DFT results

orthorhombic In6P2AsSb3 [Pmm2], Vac_Sb^{0} (site 3 of 3), 24-atom cell, from the pure elements | r²SCAN | formation energy 2.26 eV
tetragonal Ag2Ta3(110) surface [I4/mmm], 7.1 Å film | r²SCAN+SOC (remark: doubtful: it includes the strain energy of another functional's geometry) | surface energy 2.02 J/m²
Ba2Sr2Sb2O [I4/mmm], Bi substituting for Sb, 1 in 10 | BLYP | theoretical widest gap near the Fermi level 0.820 eV | theoretical gap between filled and empty levels 0.820 eV
orthorhombic ZnSc3N [Cmcm] | r²SCAN | lattice constant a 3.295 Å | lattice constant b 11.80 Å | lattice constant c 8.745 Å | density 4.184 g/cm³ | mean distance to the nearest neighbour 2.366 Å | shortest distance between two atoms 2.235 Å
rhombohedral Ta3CSe3 [R-3] | r²SCAN (remark: doubtful: it includes the strain energy of another functional's geometry) | formation energy -0.80 eV per atom
triclinic CuAg8(001) surface [P-1], 6.1 Å film | GGA-PBEsol (remark: doubtful) | work function 4.33 eV
tetragonal Ni4Pd(110) surface [I4/m], 12.0 Å film | HSE03 | work function 4.12 eV
hexagonal titanium(II) sulfide [P-6m2], Sc_Ti, 1 in 18 | GGA-PBEsol | substitution energy -0.16 eV
trigonal Y2CI2 [P-3m1], sheet, 2 layers | MS1 | electron affinity 4.44 eV
monoclinic PtSn2S4Se2 [Cm] | r²SCAN+D3(BJ) | theoretical band gap 1.30 eV
monoclinic Ni8PtCo2(100) surface [C2/m], 6.1 Å film | r²SCAN | net magnetic moment 0.97 μB per atom
monoclinic BiSn5Se6 [C2/m], In_Sn (site 3 of 3), 1 in 20 | optB88-vdW (remark: doubtful: the cells may differ in a second way, such as a distortion that only some of them made, so their differences needn't come from the stated change) | density of states within about 0.4 eV of the Fermi level 0.285 states/eV per atom